Within rev-vdW-DF2, O in place of one W atom 2.2 Å below the W(110) surface (O relaxes off the site) (remark: this method missed its lab check on pure metals) is found to have a substitution energy (O taken from gaseous H2O minus H2, W returned to solid W) of 2.98 eV and a segregation energy (from the like site 4.4 Å deep, negative if this site is favored) of -0.09 eV.
Within ωB97M-V/SMD//B3LYP-D4, the second intermediate in the aqueous cleavage of the Si-Si bond of Si(OH)-Si at a corner of a ten-atom cage cut from silicon and capped with H, as on a (111) face (a cluster model of silicon) by water (3 further explicit waters, in pure water, associative path; at this point: with the bond broken and a new group on the center) is found to have an intrinsic atomic orbital charge on the central Si of 1.10 e and an intrinsic atomic orbital charge on the leaving Si of -0.28 e.
Within DD-PBE0 on r²SCAN+rVV10 geometries, the Ba3Ti2O7 member of the Ruddlesden-Popper homologous series ((001) film at +2% biaxial strain, space group Fmm2) (remark: not checked against measurements) is found to have a calculated band gap of 4.27 eV.
Within r²SCAN+rVV10, the reaction MoOCl4 → MoOCl2* + Cl* + Cl* (in which further bonds part too, opening one of the surface's Si-O bonds) on dried a-SiO2 with strained, exposed Si sites and 1.4 free OH/nm² (simulation cell cross-section 1.45 nm²) (remark: one patch of a glass that a learned potential made; the slab has a lower form) is found to have a Mo-O distance at the transition state (a bond that the reaction forms) of 2.11 Å, a Cl-Si distance at the transition state (a bond that the reaction forms) of 2.17 Å, a Mo-Cl distance at the transition state (a bond that the reaction breaks) of 2.58 Å, a O-Si distance at the transition state (a bond that the reaction breaks) of 2.14 Å and a lower bound on the transition state's imaginary frequency of 69 cm-1.